Calculated properties

SiC2N4 in Pn-3m by r2SCAN meta-GGA (remark: doubtful) → reciprocal of the direction-averaged inverse hole effective mass 0.866 m_e
BiS2 (bismuth disulfide) in C2/m, #12, -0.8% [001] uniaxial strain by r²SCAN+D3(BJ) (remark: doubtful) → reciprocal of the direction-averaged inverse hole effective mass 0.323 m_e